First-principles data

crystal  symmetry  theory  hole mass (harmonic mean over directions) [m_e]
lead mercury zinc selenide (Pb2HgZnSe4)  Pm, no. 6  r²SCAN  0.590
rubidium lithium zirconium telluride (Rb2Li2ZrTe4)  C222, no. 21  TASK  0.700